DD-PBE0 on HSE06 geometries run on cubic BN in F-43m, #216, nickel atom occupying a boron lattice site, charge -1, spin 1, about Cs symmetry, nucleus: N with 3 B at 1.49 to 1.51 Å and 1 Ni at 1.81 Å, 1.81 Å from the atom with the most spin finished: isotropic hyperfine parameter A_iso of ¹⁴N = 4.35 MHz, dipolar hyperfine coupling T of ¹⁴N (A∥ = A_iso + 2T) = 2.91 MHz, ¹⁴N nuclear quadrupole coupling constant = -1.79 MHz, net spin within the atom's Voronoi cell = 0.091 electrons
optB88-vdW//rev-vdW-DF2 run on ALD surface step SiH4* + F* → SiH3* + HF* on Ir(211) with 12.8 nm⁻² of preadsorbed F, slab area 1.09 × 10⁻¹⁴ cm² per cell (remark: the same calculation in rev-vdW-DF2 missed its lab check on clean surfaces' barriers; the layer rearranges into a higher form than its reference, and a lower one may exist; a pose with a barely broken bond is lower; an adsorbed state may be short-lived; it may split as it lands) finished: activation barrier from reactants adsorbed at infinite separation = 0.73 eV
optB88-vdW//rev-vdW-DF2 run on reaction Rh(EtCp)(cod)* + O* → Rh(cyclo[C(CHCH3)CHCHCHCH])(cod)* + OH* on Rh(111) precovered with 7.6 O per nm², 1.57 nm² cell, cod: 1,5-cyclooctadiene (remark: the same calculation in rev-vdW-DF2 missed its lab check on clean surfaces' barriers; the layer has a lower arrangement that the search missed; the search may have missed a lower arrangement of the layer; it binds differently on the clean surface; the clean surface's cell may differ in width) finished: transition-state energy relative to that on the clean surface, both referenced to the gas phase = 0.56 eV
PBEsol ΔSCF on r2SCAN+rVV10 geometries run on HfO2(-111) (monoclinic, hydroxylated, 2.3 terminal OH + 2.3 bridging OH + 2.3 H2O per nm²), Cl atom (bonded to Si, and to Hf of the surface; accepting an H bond from O) of intact adsorbed SiMe3Cl, 0.76 nm⁻² coverage (remark: not checked against measurements) finished: Cl 2p3/2 core-electron binding energy (CEBE) shift referenced to Cl attached to Si in an isolated Si(CH3)3Cl molecule = -0.40 eV